Calculations on amorphous InGaZnO4 (quenching rate = 270 K/ps) with one O atom replaced by N (at an O site originally bonded to Ga at 1.90 Å, Ga at 2.04 Å, In at 2.12 Å, In at 2.30 Å) with HSE06 (relaxed in HSE06) (remark: a learned potential made the glass; not checked against measurements, and a related check on crystals missed; one site in one model) yield a reaction energy of filling the O vacancy (negative if favourable) (from ½N2, charge 0 when empty and -1 when filled, Fermi level at the conduction band minimum) of 0.20 eV and a reaction energy of filling the O vacancy (negative if favourable) (from ½N2, charge +2 when empty and -1 when filled, Fermi level at the conduction band minimum) of 1.23 eV.